{"compound": "InGaZnO4 in a low-density amorphous state at 5.24 g/cm³", "system": "O atom (bonded to 3 In; 3.89 Å from the defect) at interstitial H (charge -1; as a hydroxyl; nearest metals In at 2.6 Å, In at 2.6 Å, Ga at 2.7 Å, Ga at 2.8 Å and In at 2.8 Å)", "method": "r2SCAN", "remark": "not checked against measurements; a learned potential made the glass; metals trap two of the electrons, and in HSE06 such forms are almost never as stable as charge +1; without the cell's charged background, about 0.2 eV higher per unit of positive charge; with the core hole its sign may differ", "initial-state oxygen 1s core-electron binding energy minus its mean value in the film without defects [eV]": -0.43, "initial-state oxygen 1s core-electron binding energy minus that of the same atom without the defect [eV]": -0.10}